Within r²SCAN with a full core hole, an O atom (neighbours Ga at 1.79 Å (which has 4 O), Ga at 1.82 Å (4 O), Zn at 2.10 Å (5 O); 3.01 Å from the defect) at an O vacancy (charge +2; the missing O was bonded to 3 Ga; nearest metals Ga at 2.0 Å, Ga at 2.5 Å, Ga at 3.1 Å, Ga at 3.5 Å and Ga at 3.5 Å) in amorphous Ga-Zn mixed oxide with a molar Ga-to-Zn ratio of 2:1 (remark: such values missed their lab check; a learned potential made the glass) is found to have a ΔE$_{onset}$ (O K-edge XAS, relative to the same atom without the defect) of -0.19 eV and a ΔE$_{centroid}$ (O K-edge XAS, relative to the same atom without the defect) of 0.03 eV.

Within r²SCAN with half a core hole, an O atom (neighbours Ga at 1.83 Å (which has 5 O), Zn at 1.92 Å (4 O), Zn at 1.93 Å (3 O); 2.93 Å from the defect) at an O vacancy (charge 0; the missing O was bonded to 1 Ga and 3 Zn; nearest metals Zn at 1.4 Å, Zn at 1.8 Å, Zn at 1.8 Å, Ga at 3.2 Å and Zn at 3.2 Å) in amorphous Ga-Zn mixed oxide with a molar Ga-to-Zn ratio of 1:2 (remark: such values missed their lab check; a learned potential made the glass; includes a lasting rearrangement of the glass) is found to have a ΔE$_{onset}$ (O K-edge XAS, relative to the same atom without the defect) of 0.36 eV and a ΔE$_{centroid}$ (O K-edge XAS, relative to the same atom without the defect) of 0.00 eV.

An O atom (neighbours Zn at 1.88 Å (which has 3 O), In at 2.18 Å (5 O), In at 2.29 Å (6 O), In at 2.36 Å (6 O); 2.85 Å from the defect) at an O vacancy (charge +2; the missing O was bonded to 2 In and 1 Zn; nearest metals In at 2.4 Å, Zn at 2.5 Å, In at 2.6 Å, In at 3.3 Å and In at 3.6 Å) in amorphous In-Ga-Zn oxide (In:Ga:Zn = 10:1:1) was studied in r²SCAN with a full core hole (remark: such values missed their lab check; a learned potential made the glass; the structure isn't a minimum in HSE06; includes a lasting rearrangement of the glass), where its ΔE$_{onset}$ (O K-edge XAS, relative to the same atom without the defect) equals -0.66 eV and its ΔE$_{centroid}$ (O K-edge XAS, relative to the same atom without the defect) equals -0.13 eV.

Within LAK with a full core hole on r²SCAN geometries, an O atom (of a hydroxyl; neighbours Ga at 1.90 Å (which has 5 O), In at 2.08 Å (5 O); H at 0.987 Å; 0.99 Å from the defect) at interstitial H (charge +1; as a hydroxyl; nearest metals Ga at 2.5 Å, In at 2.7 Å, In at 2.8 Å, Ga at 3.1 Å and In at 3.1 Å) in amorphous In-Ga oxide (In:Ga = 2:1) (remark: such values missed their lab check; a learned potential made the glass; includes a lasting rearrangement of the glass) is found to have a ΔE$_{onset}$ (O K-edge XAS, relative to the same atom without the defect) of 1.80 eV and a ΔE$_{centroid}$ (O K-edge XAS, relative to the same atom without the defect) of 1.12 eV.

A hydroxyl's O at interstitial H (charge +1) in amorphous In-Ga-Zn oxide (In:Ga:Zn = 2:2:1) was studied in LAK with a full core hole on r²SCAN geometries (remark: such values missed their lab check; a learned potential made the glass; some sites include a lasting rearrangement of the glass), where its O K-edge XAS onset shift vs. the same atom without the defect (mean of 33 sites) equals 1.91 eV, its displacement of the oxygen K-edge absorption threshold energy from the same atom's defect-free value, minimum over 33 sites equals 1.08 eV, its shift in the O K-edge onset energy relative to the same atom in the defect-free structure, highest value among 33 sites equals 2.72 eV, its 1σ spread in the O K-edge onset shift across 33 sites equals 0.45 eV and its site-matched ΔE$_{0}$ of the O K edge onset relative to the pristine host, averaged over 3 sites bonded to 2 Ga equals 1.90 eV.

Within LAK with a full core hole on r²SCAN geometries, an O atom (neighbours Ga at 1.86 Å (which has 4 O), Ga at 1.94 Å (5 O), Zn at 2.05 Å (5 O), In at 2.36 Å (6 O); 2.26 Å from the defect) at an O vacancy (charge +2; the missing O was bonded to 1 In, 2 Ga and 1 Zn; nearest metals In at 2.3 Å, Ga at 2.3 Å, Ga at 2.4 Å, Zn at 2.9 Å and Ga at 3.0 Å) in amorphous In-Ga-Zn oxide (In:Ga:Zn = 3:2:1) (remark: such values missed their lab check; a learned potential made the glass) is found to have a ΔE$_{onset}$ (O K-edge XAS, relative to the same atom without the defect) of -0.38 eV and a ΔE$_{centroid}$ (O K-edge XAS, relative to the same atom without the defect) of -0.05 eV.

Within r²SCAN with half a core hole, an O atom (neighbours Ga at 1.85 Å (which has 4 O), Ga at 1.86 Å (4 O), Zn at 2.03 Å (4 O); 3.43 Å from the defect) at an O vacancy (charge 0; the missing O was bonded to 1 In, 1 Ga and 1 Zn; nearest metals In at 1.3 Å, Ga at 1.7 Å, Zn at 3.2 Å, In at 3.4 Å and Zn at 3.5 Å) in amorphous multicomponent oxide with In, Ga and Zn cations in a mole ratio of 1:2:1 (remark: such values missed their lab check; a learned potential made the glass; includes a lasting rearrangement of the glass) is found to have a ΔE$_{onset}$ (O K-edge XAS, relative to the same atom without the defect) of 0.28 eV and a ΔE$_{centroid}$ (O K-edge XAS, relative to the same atom without the defect) of 0.15 eV.

Within r²SCAN with a full core hole, an O atom (of a hydroxyl; neighbours In at 2.18 Å (which has 6 O), In at 2.23 Å (5 O), In at 2.32 Å (5 O); H at 0.998 Å; 1.0 Å from the defect) at interstitial H (charge +1; as a hydroxyl; nearest metals In at 2.6 Å, Ga at 2.7 Å, In at 2.7 Å, In at 2.9 Å and In at 3.0 Å) in amorphous In-Ga-Zn oxide (In:Ga:Zn = 3:1:1) (remark: such values missed their lab check; a learned potential made the glass) is found to have a ΔE$_{onset}$ (O K-edge XAS, relative to the same atom without the defect) of 2.00 eV and a ΔE$_{centroid}$ (O K-edge XAS, relative to the same atom without the defect) of 0.90 eV.

Within r²SCAN with a full core hole, an O atom (neighbours Ga at 1.86 Å (which has 4 O), Ga at 1.86 Å (4 O), In at 2.19 Å (5 O); 3.72 Å from the defect) at an O vacancy (charge 0; the missing O was bonded to 1 In and 2 Ga; nearest metals Ga at 1.6 Å, In at 1.7 Å, Ga at 1.9 Å, Ga at 3.0 Å and Ga at 3.4 Å) in amorphous In-Ga oxide (In:Ga = 1:2) (remark: such values missed their lab check; a learned potential made the glass) is found to have a ΔE$_{onset}$ (O K-edge XAS, relative to the same atom without the defect) of 0.53 eV and a ΔE$_{centroid}$ (O K-edge XAS, relative to the same atom without the defect) of -0.05 eV.

An O atom (of a hydroxyl; neighbours Ga at 1.84 Å (which has 4 O), Ga at 1.89 Å (5 O); H at 1.044 Å; 1.04 Å from the defect) at interstitial H (charge +1; as a hydroxyl; nearest metals Ga at 2.3 Å, Ga at 2.4 Å, Zn at 2.4 Å, Ga at 2.7 Å and Ga at 2.8 Å) in amorphous Ga-Zn mixed oxide with a molar Ga-to-Zn ratio of 5:1 was studied in LAK with a full core hole on r²SCAN geometries (remark: such values missed their lab check; a learned potential made the glass), where its ΔE$_{onset}$ (O K-edge XAS, relative to the same atom without the defect) equals 1.61 eV and its ΔE$_{centroid}$ (O K-edge XAS, relative to the same atom without the defect) equals 1.48 eV.

An O atom (neighbours Ga at 1.84 Å (which has 3 O), Zn at 1.98 Å (4 O), Zn at 2.01 Å (4 O), Zn at 2.26 Å (5 O); 2.86 Å from the defect) at an O vacancy (charge 0; the missing O was bonded to 2 Ga and 1 Zn; nearest metals Ga at 1.4 Å, Ga at 1.6 Å, Zn at 1.7 Å, Zn at 3.3 Å and Zn at 3.4 Å) in amorphous Ga-Zn mixed oxide with a molar Ga-to-Zn ratio of 1:5 was studied in r²SCAN with a full core hole (remark: such values missed their lab check; a learned potential made the glass), where its ΔE$_{onset}$ (O K-edge XAS, relative to the same atom without the defect) equals -0.48 eV and its ΔE$_{centroid}$ (O K-edge XAS, relative to the same atom without the defect) equals -0.03 eV.

An O atom (neighbours Ga at 1.89 Å (which has 5 O), Zn at 1.90 Å (4 O), Zn at 1.91 Å (5 O); 3.95 Å from the defect) at an O vacancy (charge 0; the missing O was bonded to 1 In and 3 Zn; nearest metals Zn at 1.5 Å, In at 1.9 Å, Zn at 2.3 Å, Zn at 2.5 Å and Zn at 3.7 Å) in amorphous In-Ga-Zn oxide (In:Ga:Zn = 2:1:2) was studied in LAK with a full core hole on r²SCAN geometries (remark: such values missed their lab check; a learned potential made the glass), where its ΔE$_{onset}$ (O K-edge XAS, relative to the same atom without the defect) equals 0.11 eV and its ΔE$_{centroid}$ (O K-edge XAS, relative to the same atom without the defect) equals 0.44 eV.

Within LAK with a full core hole on r²SCAN geometries, an O atom (neighbours Zn at 1.92 Å (which has 4 O), Zn at 1.97 Å (4 O), Zn at 1.99 Å (4 O), In at 2.22 Å (6 O); 3.55 Å from the defect) at an O vacancy (charge 0; the missing O was bonded to 4 Zn; nearest metals Zn at 1.6 Å, Zn at 1.7 Å, Zn at 1.8 Å, Zn at 2.4 Å and Zn at 3.4 Å) in amorphous In-Zn mixed oxide with a molar In-to-Zn ratio of 1:2 (remark: such values missed their lab check; a learned potential made the glass) is found to have a ΔE$_{onset}$ (O K-edge XAS, relative to the same atom without the defect) of 0.02 eV and a ΔE$_{centroid}$ (O K-edge XAS, relative to the same atom without the defect) of 0.08 eV.

Within LAK with a full core hole on r²SCAN geometries, an O atom (neighbours In at 2.06 Å (which has 5 O), In at 2.16 Å (5 O), In at 2.32 Å (6 O); 2.36 Å from the defect) at an O vacancy (charge +2; the missing O was bonded to 4 In; nearest metals In at 2.1 Å, In at 2.2 Å, In at 2.4 Å, In at 2.8 Å and In at 3.6 Å) in amorphous In-Zn mixed oxide with a molar In-to-Zn ratio of 5:1 (remark: such values missed their lab check; a learned potential made the glass) is found to have a ΔE$_{onset}$ (O K-edge XAS, relative to the same atom without the defect) of -1.29 eV and a ΔE$_{centroid}$ (O K-edge XAS, relative to the same atom without the defect) of 0.50 eV.

An O atom (of a hydroxyl; neighbours In at 2.16 Å (which has 6 O), In at 2.17 Å (5 O), In at 2.33 Å (5 O); H at 0.990 Å; 0.99 Å from the defect) at interstitial H (charge +1; as a hydroxyl; nearest metals In at 2.6 Å, In at 2.6 Å, In at 2.7 Å, Zn at 2.8 Å and Zn at 2.9 Å) in amorphous In-Zn oxide (In:Zn = 2:1) was studied in LAK with a full core hole on r²SCAN geometries (remark: such values missed their lab check; a learned potential made the glass), where its ΔE$_{onset}$ (O K-edge XAS, relative to the same atom without the defect) equals 2.27 eV and its ΔE$_{centroid}$ (O K-edge XAS, relative to the same atom without the defect) equals 1.06 eV.

Within r²SCAN with a full core hole, an O atom (neighbours Ga at 1.90 Å (which has 4 O), Ga at 1.94 Å (4 O), Ga at 1.98 Å (5 O); 1.47 Å from the defect) at an O vacancy (charge +2; the missing O was bonded to 4 Ga; nearest metals Ga at 2.1 Å, Ga at 2.1 Å, Ga at 2.3 Å, Ga at 2.4 Å and Ga at 3.1 Å) in amorphous Ga2O3 (remark: such values missed their lab check; a learned potential made the glass) is found to have a ΔE$_{onset}$ (O K-edge XAS, relative to the same atom without the defect) of 0.11 eV and a ΔE$_{centroid}$ (O K-edge XAS, relative to the same atom without the defect) of -0.14 eV.